{"compound": "AuK5I4", "space_group": "I4/mmm, tetragonal", "method": "LDA", "C33 [GPa]": 44.49, "C44 [GPa]": 2.60, "VRH Poisson's ratio": 0.326, "longitudinal wave velocity of the polycrystalline aggregate [km/s]": 2.609, "polycrystalline transverse sound velocity [km/s]": 1.325, "Debye temperature (elastic) [K]": 131.3}
{"compound": "SnNiCu", "space_group": "P42/mmc, tetragonal", "method": "GGA-PBEsol", "C33 [GPa]": 227.6, "C44 [GPa]": 62.20, "VRH Poisson's ratio": 0.331, "longitudinal wave velocity of the polycrystalline aggregate [km/s]": 4.750, "polycrystalline transverse sound velocity [km/s]": 2.388, "Debye temperature (elastic) [K]": 317.0}
{"compound": "PbBe2S3", "space_group": "P-3m1, trigonal", "method": "GGA-PBEsol", "C33 [GPa]": 195.9, "C44 [GPa]": 40.06, "VRH Poisson's ratio": 0.307, "longitudinal wave velocity of the polycrystalline aggregate [km/s]": 5.058, "polycrystalline transverse sound velocity [km/s]": 2.670, "Debye temperature (elastic) [K]": 353.6}
{"compound": "In5ZnCa", "space_group": "P4/mmm, tetragonal", "method": "GGA-PBEsol", "C33 [GPa]": 71.96, "C44 [GPa]": 12.47, "VRH Poisson's ratio": 0.352, "longitudinal wave velocity of the polycrystalline aggregate [km/s]": 3.136, "polycrystalline transverse sound velocity [km/s]": 1.497, "Debye temperature (elastic) [K]": 173.0}
{"compound": "Ag2Pt4Mg2B", "space_group": "I4/mmm, tetragonal", "method": "GGA-PBEsol", "C33 [GPa]": 230.6, "C44 [GPa]": 27.94, "VRH Poisson's ratio": 0.368, "longitudinal wave velocity of the polycrystalline aggregate [km/s]": 4.215, "polycrystalline transverse sound velocity [km/s]": 1.929, "Debye temperature (elastic) [K]": 262.4}
{"compound": "GaCoLa2Sb", "space_group": "P4/mmm, tetragonal", "method": "GGA-PBEsol", "C33 [GPa]": 192.5, "C44 [GPa]": 35.85, "VRH Poisson's ratio": 0.294, "longitudinal wave velocity of the polycrystalline aggregate [km/s]": 3.981, "polycrystalline transverse sound velocity [km/s]": 2.149, "Debye temperature (elastic) [K]": 245.6}
{"compound": "CoYBN", "space_group": "P4/nmm, tetragonal", "method": "HSE", "C33 [GPa]": 324.3, "C44 [GPa]": 119.6, "VRH Poisson's ratio": 0.275, "longitudinal wave velocity of the polycrystalline aggregate [km/s]": 7.471, "polycrystalline transverse sound velocity [km/s]": 4.160, "Debye temperature (elastic) [K]": 619.2}
{"compound": "GaZn2Pt2", "space_group": "P-3m1, trigonal", "method": "GGA-PBEsol", "C33 [GPa]": 245.0, "C44 [GPa]": 27.48, "orientationally averaged unscreened plasma frequency [eV]": 6.751, "unscreened plasma energy in the basal plane [eV]": 7.140, "intraband plasma energy for polarisation parallel to the c axis [eV]": 5.895, "(ρλ)_avg over directions [10⁻¹⁶ Ω m²]": 9.223}
{"compound": "InScS2", "space_group": "R-3m, rhombohedral", "method": "GGA-PBEsol", "C33 [GPa]": 111.0, "C44 [GPa]": 28.60, "VRH Poisson's ratio": 0.257, "longitudinal wave velocity of the polycrystalline aggregate [km/s]": 4.736, "polycrystalline transverse sound velocity [km/s]": 2.707, "Debye temperature (elastic) [K]": 321.5}
{"compound": "Ca3ZnAl3Ga2", "space_group": "P-62m", "method": "GGA-PBEsol", "C33 [GPa]": 86.39, "C44 [GPa]": 60.07, "VRH Poisson's ratio": 0.212, "longitudinal wave velocity of the polycrystalline aggregate [km/s]": 5.492, "polycrystalline transverse sound velocity [km/s]": 3.319, "Debye temperature (elastic) [K]": 397.6}
{"compound": "InRu3Ti2", "space_group": "P4/mmm, tetragonal", "method": "GGA-PBEsol", "C33 [GPa]": 328.9, "C44 [GPa]": 85.68, "orientationally averaged unscreened plasma frequency [eV]": 4.422, "unscreened plasma energy in the basal plane [eV]": 4.513, "intraband plasma energy for polarisation parallel to the c axis [eV]": 4.233, "(ρλ)_avg over directions [10⁻¹⁶ Ω m²]": 13.64}
{"compound": "Al3Ru4Mo", "space_group": "P4/mmm, tetragonal", "method": "GGA-PBEsol", "C33 [GPa]": 410.8, "C44 [GPa]": 105.7, "VRH Poisson's ratio": 0.294, "longitudinal wave velocity of the polycrystalline aggregate [km/s]": 6.697, "polycrystalline transverse sound velocity [km/s]": 3.615, "Debye temperature (elastic) [K]": 504.4}
{"compound": "Ir4NiPd3Si4", "space_group": "I-42m", "method": "r²SCAN", "C33 [GPa]": 379.6, "C44 [GPa]": 56.27, "VRH Poisson's ratio": 0.375, "longitudinal wave velocity of the polycrystalline aggregate [km/s]": 4.671, "polycrystalline transverse sound velocity [km/s]": 2.090, "Debye temperature (elastic) [K]": 292.8}
{"compound": "Al5Cr", "space_group": "P6322, hexagonal", "method": "r²SCAN", "C33 [GPa]": 285.7, "C44 [GPa]": 107.2, "VRH Poisson's ratio": 0.191, "longitudinal wave velocity of the polycrystalline aggregate [km/s]": 8.430, "polycrystalline transverse sound velocity [km/s]": 5.210, "Debye temperature (elastic) [K]": 704.7}
{"compound": "Ni3Nb", "space_group": "P63/mmc, hexagonal", "method": "GGA-PBEsol", "C33 [GPa]": 407.4, "C44 [GPa]": 73.29, "VRH Poisson's ratio": 0.311, "longitudinal wave velocity of the polycrystalline aggregate [km/s]": 6.287, "polycrystalline transverse sound velocity [km/s]": 3.293, "Debye temperature (elastic) [K]": 480.4}
{"compound": "HfGeO4", "space_group": "I41/amd", "method": "GGA-PBEsol", "C33 [GPa]": 457.2, "C44 [GPa]": 90.34, "highest zone-center phonon frequency of the computed cell [cm^-1]": 892.5, "VRH Poisson's ratio": 0.315, "longitudinal wave velocity of the polycrystalline aggregate [km/s]": 6.646, "polycrystalline transverse sound velocity [km/s]": 3.453}
{"compound": "ZrCaP2", "space_group": "R-3m, rhombohedral", "method": "r²SCAN", "C33 [GPa]": 149.3, "C44 [GPa]": 69.80, "VRH Poisson's ratio": 0.220, "longitudinal wave velocity of the polycrystalline aggregate [km/s]": 6.621, "polycrystalline transverse sound velocity [km/s]": 3.967, "Debye temperature (elastic) [K]": 471.1}
{"compound": "Pt4Ru", "space_group": "I4/m, tetragonal", "method": "GGA-PBEsol", "C33 [GPa]": 428.0, "C44 [GPa]": 147.7, "VRH Poisson's ratio": 0.321, "longitudinal wave velocity of the polycrystalline aggregate [km/s]": 4.825, "polycrystalline transverse sound velocity [km/s]": 2.478, "Debye temperature (elastic) [K]": 337.6}
{"compound": "BiCaBaF", "space_group": "P4/nmm, tetragonal", "method": "LDA", "C33 [GPa]": 51.82, "C44 [GPa]": 22.24, "VRH Poisson's ratio": 0.285, "longitudinal wave velocity of the polycrystalline aggregate [km/s]": 3.329, "polycrystalline transverse sound velocity [km/s]": 1.826, "Debye temperature (elastic) [K]": 199.1}
{"compound": "GaAcCaO4", "space_group": "I4mm, tetragonal", "method": "GGA-PBEsol", "C33 [GPa]": 184.6, "C44 [GPa]": 75.26, "VRH Poisson's ratio": 0.309, "longitudinal wave velocity of the polycrystalline aggregate [km/s]": 5.704, "polycrystalline transverse sound velocity [km/s]": 2.998, "Debye temperature (elastic) [K]": 422.1}
{"compound": "TiIr3", "space_group": "R-3m", "method": "GGA-PBEsol", "C33 [GPa]": 671.3, "C44 [GPa]": 160.5, "VRH Poisson's ratio": 0.264, "longitudinal wave velocity of the polycrystalline aggregate [km/s]": 5.592, "polycrystalline transverse sound velocity [km/s]": 3.168, "Debye temperature (elastic) [K]": 434.2}
{"compound": "Al3GaLa", "space_group": "I4mm, tetragonal", "method": "GGA-PBEsol", "C33 [GPa]": 119.2, "C44 [GPa]": 36.95, "orientationally averaged unscreened plasma frequency [eV]": 5.133, "unscreened plasma energy in the basal plane [eV]": 4.807, "intraband plasma energy for polarisation parallel to the c axis [eV]": 5.729, "(ρλ)_avg over directions [10⁻¹⁶ Ω m²]": 12.74}
{"compound": "ScGe2NbO8", "space_group": "I-4, tetragonal", "method": "CAM-B3LYP", "C33 [GPa]": 295.4, "C44 [GPa]": 69.83, "VRH Poisson's ratio": 0.316, "longitudinal wave velocity of the polycrystalline aggregate [km/s]": 7.910, "polycrystalline transverse sound velocity [km/s]": 4.103, "Debye temperature (elastic) [K]": 635.0}
{"compound": "AuCuCa2O4", "space_group": "P4/mmm, tetragonal", "method": "HSE", "C33 [GPa]": 203.6, "C44 [GPa]": 19.88, "VRH Poisson's ratio": 0.322}